PBEsol+DMFT at 600 K with a fixed double counting, paramagnetic gives Al2 Mn1 [#139] (double counting: fixed, bands: pbesol, kelvin: 600) a DMFT spectral gap in the paramagnetic state of 0.0 eV, a DMFT quasiparticle mass enhancement m*/mb of 2.87, a DMFT Sommerfeld coefficient per mole of formula units of 38.0 mJ/(mol K²), a largest PM-state long-lived site magnetic moment along one axis calculated with DMFT of 1.48 μ_B and a largest equal-time local moment along one axis in DMFT of 2.36 μ_B.
PBEsol+DMFT at 600 K with a fixed double counting, paramagnetic predicts that Mn3 V2 [#12] (double counting: fixed, bands: pbesol, kelvin: 600) has a DMFT spectral gap in the paramagnetic state of 0.0 eV, a DMFT quasiparticle mass enhancement m*/mb of 2.63, a DMFT Sommerfeld coefficient per mole of formula units of 52.3 mJ/(mol K²), a largest PM-state long-lived site magnetic moment along one axis calculated with DMFT of 1.49 μ_B and a largest equal-time local moment along one axis in DMFT of 2.56 μ_B.